Computed values

the Zn3P2S8(111) surface (space group #118) (outermost layer 4 S, subsurface 3 Zn) was studied in r2SCAN meta-GGA, where its surface energy equals 0.30 J/m².